Simulation summary

DFT (r2SCAN) gives Al8AgCuIr2Sc4 [Cm] a ΔE_f of -0.7 eV per atom.
r2SCAN+D4+SOC gives intermetallic La3Cu2Zn(110) [P4/mmm] (7.7 Å thick) (remark: doubtful: it includes the strain energy of another functional's geometry) an E_surf of 1.0 J m⁻².
DFT (r2SCAN) predicts that the (101) surface of ScAgAs2 (scandium silver arsenide) [P4/nmm] (10.7 Å thick) has an E_surf of 1.1 J m⁻².
HISS gives intermetallic ZrNi2Sn(11-20) [P63/mmc] (10.6 Å thick) a WF of 4.5 eV.
DFT (r2SCAN) predicts that a neutral Ga-on-Al antisite defect in intermetallic ZrGaAl2 [I4/mmm] (36-site supercell) has an average nearest-neighbor outward relaxation at the defect site of 0.009 Å and a largest displacement of a host atom of 0.061 Å.
DFT (r2SCAN) gives a neutral vacant Pd site in intermetallic BaMg4Pd [Pmma] (24-site supercell) an average DOS within approximately ±0.4 eV of the Fermi level of 0.583 states/eV per atom.
MACE-MPA-0+D3(BJ) (machine-learned potential) predicts that Cr substituting for Si (site 2 of 3) in HP2-SiS2 [P21/c] (1 in 12) has an energy of substitution of 1.1 eV.
DFT (r2SCAN) gives a neutral Te-on-Sb antisite defect in a sheet of MnSbTe (36-atom supercell, referenced to the pure elements) a defect formation enthalpy ΔH_f of -0.9 eV.
r2SCAN+D3(BJ)-ATM predicts that a neutral Ca-on-Sr antisite defect in Sr2CaGa2Ge2 (strontium calcium gallium germanide) [Immm] (35-atom supercell, referenced to the pure elements) has a defect formation enthalpy ΔH_f of 0.0 eV.
DFT (PBEsol) gives Bi substituting for Se (next to 3 Zr) in HfZrS2Se2 [P2/m] (1 in 8) (remark: doubtful) a net spin magnetic moment per cell of 0.095 μ_B and a largest on-site spin moment of 0.052 μ_B.
hybrid DFT (HSE06) gives the (11-20) surface of HgZn3S4 (mercury zinc sulfide) [P3m1] (5.8 Å thick) an average nearest-neighbor distance ⟨d_NN⟩ of 2.312 Å, a slab thickness d between the centres of the outermost atoms of 4.553 Å and a separation of the closest pair of atoms of 2.256 Å.
DFT (PBEsol) predicts that a neutral Pt-on-Ir antisite in BaPtIrGe2 [I-4m2] (25-atom cell) has an average DOS within approximately ±0.4 eV of the Fermi level of 0.493 states/eV per atom.